{"compound": "V5Ga4 intermetallic", "space_group": "I4/mmm, #139", "method": "r2SCAN meta-GGA", "V 3d contribution to N(EF) in states per eV per V atom": 0.47, "Ga 4s contribution to N(EF) in states per eV per Ga atom": 0.007, "Ga 4p contribution to N(EF) in states per eV per Ga atom": 0.055}
{"compound": "Ca3Pt3Si", "space_group": "C2/m", "method": "r2SCAN meta-GGA", "reflectivity for light of wavelength 450 nm [%]": 44, "reflectivity for light of wavelength 550 nm [%]": 47, "reflectivity for light of wavelength 633 nm [%]": 51, "reflectivity for light of wavelength 650 nm [%]": 52}
{"compound": "Am1 C2 Li1 N4", "space_group": "P2_1/m, #11", "method": "r2SCAN meta-GGA", "mean atomic volume [Å³/atom]": 12}
{"compound": "CsTlCo2Br6", "space_group": "C2/c", "method": "r2SCAN+U+rVV10", "mean atomic volume [Å³/atom]": 34}
{"compound": "Mg3Ti3In2 intermetallic", "space_group": "Amm2, #38", "method": "r2SCAN meta-GGA", "average atomic basin volume of magnesium from Bader analysis [Å3]": 7.3, "average atomic basin volume of titanium from Bader analysis [Å3]": 20.7, "average atomic basin volume of indium from Bader analysis [Å3]": 37.3}
{"compound": "HfCoRhZn intermetallic", "space_group": "F-43m, #216", "method": "r2SCAN meta-GGA", "intraband plasma frequency [eV]": 3.07, "RMS Fermi velocity [×10⁵ m/s]": 4.23, "bulk resistivity × electron mean free path [×10⁻¹⁶ Ω m²]": 24.2}
{"compound": "HfNbV", "space_group": "Imma", "method": "r2SCAN meta-GGA", "mean atomic volume [Å³/atom]": 18}
{"compound": "Y2Pd3AuSn4 intermetallic", "space_group": "P-4m2, #115", "method": "r2SCAN meta-GGA", "maximum ρλ over the transport axes [×10⁻¹⁶ Ω m²]": 16.8}
{"compound": "gallium zirconium sulfide (GaZr5S8)", "space_group": "C2/m, #12", "method": "r2SCAN meta-GGA", "wavelength at the reflectance minimum [nm]": 570, "R at the reflectance dip [%]": 20}
{"compound": "lanthanum protactinium nitride (LaPa3N6)", "space_group": "P2_1/m, #11", "method": "r2SCAN meta-GGA", "calculated minimum vertical band gap in the presence of SOC [eV]": 1.42}
{"compound": "strontium lanthanum silver selenide (SrLaAgSe3)", "space_group": "Cmcm, #63", "method": "r2SCAN+rVV10", "DOS-weighted average of E − E_VBM over occupied Se 4p states [eV]": -1.94}
{"compound": "Sr3Pd2Cu3", "space_group": "Cmcm", "method": "r2SCAN meta-GGA", "maximum ρλ over the transport axes [×10⁻¹⁶ Ω m²]": 32.6}
{"compound": "Ti2Se3", "space_group": "Cc", "method": "r2SCAN meta-GGA", "electronic density of states at the Fermi level N(EF) [per eV per atom]": 0.41}
{"compound": "VNiP2", "space_group": "Pnma", "method": "r2SCAN meta-GGA", "optical dielectric constant (real part, 633 nm)": 9.0, "imaginary relative permittivity (2nk) at 633 nm": 18}
{"compound": "sodium silver platinum fluoride (NaAgPtF6)", "space_group": "P-31c, #163", "method": "r2SCAN meta-GGA", "Vzz(Na) [×10²¹ V/m²]": 0.66, "(Vxx − Vyy)/Vzz at the Na site": 0.00, "modulus of the sodium nuclear quadrupole coupling e²Qq/h [MHz]": 1.67, "highest ν_NQR(Na) [MHz]": 0.835, "Vzz(Ag) [×10²¹ V/m²]": 0.84, "(Vxx − Vyy)/Vzz at the Ag site": 0.00}
{"compound": "Li4MnNbW2O12", "space_group": "P1", "method": "r2SCAN+U", "average atomic basin volume of lithium from Bader analysis [Å3]": 3.0, "average atomic basin volume of manganese from Bader analysis [Å3]": 8.0, "average atomic basin volume of niobium from Bader analysis [Å3]": 9.1, "average atomic basin volume of tungsten from Bader analysis [Å3]": 8.7, "average atomic basin volume of oxygen from Bader analysis [Å3]": 13.1}
{"compound": "Zr5FeRu4 intermetallic", "space_group": "P4/mmm, #123", "method": "r2SCAN meta-GGA", "Zr 4d contribution to N(EF) in states per eV per Zr atom": 0.25, "Fe 3d contribution to N(EF) in states per eV per Fe atom": 0.33, "Ru 4d contribution to N(EF) in states per eV per Ru atom": 0.18}
{"compound": "N1 Nb5 Si3", "space_group": "P6_3/mcm, #193", "method": "r2SCAN meta-GGA", "average atomic basin volume of niobium from Bader analysis [Å3]": 13.6, "average atomic basin volume of silicon from Bader analysis [Å3]": 17.6, "average atomic basin volume of nitrogen from Bader analysis [Å3]": 9.8}
{"compound": "Ag3 Cl3 F1", "space_group": "Cmcm, #63", "method": "r2SCAN+rVV10", "formation energy [eV/atom]": -0.8}
{"compound": "titanium vanadium carbide (TiV5C4)", "space_group": "C2/m, #12", "method": "r2SCAN meta-GGA", "average atomic basin volume of titanium from Bader analysis [Å3]": 7.4, "average atomic basin volume of vanadium from Bader analysis [Å3]": 10.6, "average atomic basin volume of carbon from Bader analysis [Å3]": 11.1}
{"compound": "TbErGeBr2", "space_group": "P3m1", "method": "r2SCAN+rVV10", "ΔE(VB1–VB2) [eV]": 0.00}
{"compound": "H1 Ir1 La1 Si1", "space_group": "P4/nmm, #129", "method": "r2SCAN meta-GGA", "density of states at the Fermi level with spin-orbit coupling [per eV per atom]": 0.38, "binding energy per atom relative to free atoms (SOC included) [eV/atom]": 5.30}
{"compound": "lithium protactinium plutonium sulfide (Li4PaPu3S8)", "space_group": "R-3m, #166", "method": "r2SCAN meta-GGA", "Li–S nearest-neighbor distance [Å]": 2.75, "Pa–S nearest-neighbor distance [Å]": 2.75, "Pu–S nearest-neighbor distance [Å]": 2.80}
{"compound": "Ba2RhTaO6", "space_group": "P63/mmc", "method": "r2SCAN meta-GGA", "me* (DOS) [m₀]": 8.3, "conduction band effective density of states Nc at 300 K [cm^-3]": 6e+20, "splitting between the lowest and second-lowest conduction bands [eV]": 0.00, "mh* [m₀]": 4.5, "DOS effective mass m*_DOS (holes) [m₀]": 10, "effective valence band density of states (300 K) [cm^-3]": 8.4e+20}